Calculated properties

The band of the rock of CH3 bonded to Si (mixed with the antisymmetric Si-C stretch of CH3 bonded to Si; the 2nd highest in wavenumber of 3 such; 2 modes per cell) at the reacting site after the step O-H* + SiMe3(NMe2) → O-SiMe3* + HNMe2 on alpha-cristobalite SiO2 (101) surface carrying 4.9 × 10¹⁴ single silanols/cm² (1.6 nm² supercell) was studied in HSE06-D3(BJ) (remark: such values missed their lab check in r2SCAN+rVV10; the product may have lower forms), where its harmonic wavenumber (intensity-weighted mean) equals 773 cm-1.

Within r2SCAN on HSE06 geometries, a pair made of a substitutional Zr impurity at the Hf site and a substitutional Si impurity at the Hf site (Zr_Hf–Si_Hf) in orthorhombic HfO2 (space group Pca21) (charge +1, spin 1/2, about C1 symmetry, nucleus: Zr with 7 O at 2.00 to 2.71 Å, part of the defect, 2.71 Å from the atom with the most spin) (remark: the electron may be partly the host's own; the isotropic part lacks core polarization; in a test radical the isotropic part was over 25% off the all-electron value) is found to have an axial ⁹¹Zr hyperfine coupling b (A∥ = a + 2b) of -0.40 MHz.